Q: What does DFT-HSE06 give for tetragonal Nb3Pd2(101) [I4/mmm, no. 139] (5.5 Å film)?
A: The work function Φ is 4.24 eV.

Q: What does MACE-MPA-0 (machine-learned potential) give for RbLi2SbBr6 [R-3]?
A: The ΔHf is -1.39 eV/atom.

Q: What does DFT (LDA) give for CaCo2Si2 [I4/mmm]?
A: The calculated VBM–CBM gap is 0.00 eV.

Task: estimate the DFT (LDA) result for the point defect Pd_Cu in hexagonal LaCu2Al3 [P6/mmm, no. 191] (1 in 18) (remark: doubtful: it includes the strain energy of another functional's geometry).
Answer: substitutional energy -1.30 eV

Task: estimate the r²SCAN+D3(BJ) result for the point defect Ge_As (site 2 of 2) in monoclinic Ga6P3As2Sb [Cm, no. 8] (1 in 6).
Answer: substitutional energy 1.22 eV

Task: estimate the rVV10 result for the neutral point defect Va_Se (site 2 of 2) in trigonal MoSeTe [P-3m1, no. 164] (36-atom cell, from the pure elements).
Answer: E_f 3.12 eV

Task: estimate the DFT-r2SCAN result for tetragonal Sc2Pt2In(100) [P4/mbm, no. 127] (11.3 Å film).
Answer: γ_surf 1.54 J m-2

Q: What does MACE-MPA-0 (machine-learned potential) give for hexagonal Hf3Ti3CoSb2 [P-62m, no. 189]?
A: The bulk modulus B0 is 129 GPa.

Task: estimate the HISS result for the (110) surface of Sr2Mn2SnO8 [C2/m] (10.4 Å film).
Answer: net magnetic moment μ 0.46 Bohr magnetons per atom

Q: What does DFT (LDA) give for the point defect Be_Mg in tetragonal MgC2 [P4_2/mnm, no. 136] (6.25% Be) (remark: doubtful: the cell's symmetry or starting geometry may have kept it from a lower structure)?
A: The calculated largest spacing between adjacent energy levels near the Fermi level is 2.666 eV and the calculated highest occupied to lowest unoccupied eigenvalue gap is 2.666 eV.

Task: estimate the PET-OMat-S (machine-learned potential) result for the point defect B_Si (next to 4 Si) in orthorhombic GeSi2 [Pmna, no. 53] (1 in 16).
Answer: substitutional energy 0.62 eV

Task: estimate the DFT-HSE06 result for the neutral point defect Va_S (4-fold site) in monoclinic MnBiS2Br [C2/m, no. 12] (30-atom cell) (remark: not the ground state).
Answer: calculated largest spacing between adjacent energy levels near the Fermi level 1.507 eV, calculated highest occupied to lowest unoccupied eigenvalue gap 1.507 eV, total spin magnetic moment of the cell 30 Bohr magnetons and maximum site-projected spin moment 4.596 Bohr magnetons

Q: What does DFT-PBEsol give for V substituting for Hf in a sheet of HfTaS2Se2 (1 in 6) (remark: doubtful)?
A: The work function Φ is 5.01 eV.

Task: estimate the DFT (LDA) result for the point defect Ga_Sn in monoclinic CaLa2CSn [P2/m, no. 10] (1 in 6).
Answer: average DOS within approximately ±0.4 eV of the Fermi level 0.500 states/eV per atom

Task: estimate the MACE-MPA-0 (machine-learned potential) result for tetragonal Ti3RuZn2(101) [P4/mmm, no. 123] (8.8 Å film).
Answer: γ_surf 1.99 J m-2

Task: estimate the DFT-PBEsol result for Ca2AgInSe4 [I-42m].
Answer: effective mass of electrons 0.19 m_0